DFT results

1. Y3IrNi2Al3 (No. 157), neutral Al self-interstitial, 27-atom cell, from the pure elements: DFT-PBEsol (remark: doubtful: a label or description may not fit the structure that was computed) formation energy E_f 1.0 eV
2. Au2AgSn (No. 123), neutral Au vacancy, 32-atom cell: vdW-DF-cx near-Fermi-level density of states (DOS, window half-width ≈ 0.4 eV) 0.316 states/eV per atom